Relaxed structures from a DFT study of the aqueous cleavage of the In-Sb bond of In(OH)2(H2O)-SbH2 (a cluster model of InSb) by HBr; 3 further explicit waters, its parts already together

They can include metastable forms and fragments. Learned potentials proposed many of the starting structures.

An intermediate (1 Br, 13 H, 1 In, 6 O and 1 Sb atoms, singlet), relaxed in B3LYP-D4 in a continuum of water:
22
pbc="F F F"
O 1.882 1.347 0.076
In -0.002 0.111 0.686
O -1.855 -0.894 0.767
O 0.037 -0.157 -1.59
Sb 1.742 -2.26 0.904
Br 0.703 2.98 -2.537
O -1.155 2.022 0.06
O 0.3 0.923 2.584
O -2.387 -1.255 -1.785
H 2.163 1.918 0.81
H -1.741 -1.732 1.241
H 0.169 0.686 -2.08
H -0.859 -0.511 -1.856
H 1.077 -3.71 1.47
H 3.092 -2.187 1.923
H 2.504 -2.855 -0.485
H -0.727 2.487 -0.698
H -1.182 2.671 0.783
H -2.32 -1.169 -0.784
H -0.039 0.3 3.244
H 1.707 1.956 -0.683
H -3.111 -0.668 -2.049

An intermediate (1 Br, 13 H, 1 In, 6 O and 1 Sb atoms, singlet), relaxed in B3LYP-D4 in a continuum of water:
22
pbc="F F F"
O 1.205 -0.07 -1.397
In -0.466 -1.141 -0.773
O -1.581 -0.726 0.938
O 0.985 -2.436 0.47
Sb -2.071 1.033 -2.13
Br -1.218 -3.157 -2.183
O 0.062 1.125 2.072
O 0.985 2.339 -0.256
O 1.959 -0.799 2.312
H 2.012 -0.508 -1.085
H -1.544 -1.492 1.533
H 0.561 -3.179 0.93
H 1.39 -1.862 1.19
H -2.676 2.296 -1.174
H -3.506 0.67 -2.956
H 0.281 2.8 -0.736
H 0.357 1.64 1.284
H -0.608 0.489 1.705
H -1.355 1.989 -3.333
H 1.087 1.461 -0.726
H 1.321 -0.034 2.26
H 2.819 -0.436 2.054

An intermediate (1 Br, 13 H, 1 In, 6 O and 1 Sb atoms, singlet), relaxed in B3LYP-D4 in a continuum of water:
22
pbc="F F F"
O -2.368 0.728 -0.137
In -0.339 -0.251 -0.584
O 0.256 0.843 1.385
O 0.343 1.558 -1.425
Sb 2.525 -1.423 -0.588
Br -1.043 -1.392 -2.886
O 0.461 -1.375 2.874
O -0.937 -1.818 0.687
O -1.852 3.028 -1.378
H -3.137 0.25 -0.485
H 1.084 1.339 1.28
H 0.429 0.153 2.083
H -0.101 -1.687 2.102
H 3.585 -1.229 -1.905
H 2.76 -3.097 -0.403
H 3.63 -0.947 0.614
H 0.638 1.395 -2.334
H -0.114 -1.419 3.653
H -0.949 2.59 -1.45
H -0.767 -2.667 0.25
H -2.375 1.632 -0.564
H -1.729 3.788 -0.79

The products' complex (1 Br, 13 H, 1 In, 6 O and 1 Sb atoms, singlet), relaxed in B3LYP-D4 in a continuum of water:
22
pbc="F F F"
O 2.039 -0.131 -2.07
In -0.209 0.13 -1.552
O -2.348 0.481 -0.728
O -0.232 -1.74 -0.656
Sb 0.612 -0.162 2.518
Br -0.961 0.115 -3.999
O -2.458 -1.723 0.779
O 0.373 1.961 -0.778
O 2.91 1.505 -0.123
H 2.327 -1.058 -2.03
H -2.567 -0.286 -0.124
H -3.056 0.517 -1.391
H -2.247 -1.512 1.703
H -0.667 0.881 2.05
H 0.763 0.636 4.037
H -0.495 -1.296 3.185
H 0.606 -1.877 -0.188
H -1.567 -1.853 0.339
H 1.956 1.787 -0.224
H -0.266 2.241 -0.105
H 2.552 0.354 -1.365
H 2.934 1.031 0.724

The reactants' complex (1 Br, 13 H, 1 In, 6 O and 1 Sb atoms, singlet), relaxed in B3LYP-D4 in a continuum of water:
22
pbc="F F F"
O 1.725 1.111 0.131
In -0.062 0.988 -0.935
O -0.955 -0.92 -0.066
O -0.707 -0.296 2.564
Sb -1.49 2.329 -2.897
Br 1.324 -3.287 -0.386
O -0.976 1.932 1.046
O 1.853 -0.832 1.954
O 1.101 -0.617 -2.325
H 2.472 1.002 -0.475
H -1.043 -0.824 0.916
H -0.351 -1.694 -0.186
H 0.258 -0.544 2.514
H -2.928 2.116 -1.978
H -1.753 0.835 -3.707
H -0.959 1.242 1.755
H -1.912 2.158 0.922
H 1.778 -1.639 1.406
H -1.054 -0.64 3.4
H 1.854 -0.092 1.277
H 1.266 -1.461 -1.838
H 0.56 -0.868 -3.092
